First-principles data

formula, symmetry, method, result
Sr₂K₃Cl₇, I4/mmm, r2SCAN+rVV10, mean electron mass 0.51 m_e
C₂H₃F₂NO, P2₁/c, r2SCAN+rVV10, "electrons per atom (filled shells, C 2p) 1.9; band centre from the valence band top (filled shells, C 2p) -6.05 eV; electrons per atom (filled shells, H 1s) 0.5; band centre from the valence band top (filled shells, H 1s) -6.34 eV; electrons per atom (filled shells, O 2p) 4.7; band centre from the valence band top (filled shells, O 2p) -2.43 eV"
TaSb₃O₈, P1, DFT-HSE06, theoretical least direct gap 3.27 eV; theoretical band gap with spin-orbit coupling 3.26 eV; theoretical least direct gap with spin-orbit coupling 3.26 eV
Mn₂CaSi₂, I4/mmm, r2SCAN with spin–orbit coupling, magnetic anisotropy constant 0.42 MJ/m³; magnetic anisotropy energy 0.12 meV per magnetic atom
GaAuLa, C2/m, DFT-r2SCAN, absorption of a small sphere in water (400 to 700 nm) 22 μm²/μm³; absorption of a small sphere in water (700 to 1350 nm) 5.7 μm²/μm³
Ba2LaSbO6, R-3, DFT-r2SCAN, hole mass (in the ab plane) 4.6 m_e; hole mass (along c) 4.5 m_e
Rb5CoO2Se, P4/mmm, r2SCAN+rVV10, mean electron mass 1.00 m_e
PuCoSrO₆, P3̄1c, r2SCAN+U, energy above hull 75 meV/atom; density 6.47 g/cm³; formation energy with spin-orbit coupling -2.417 eV/atom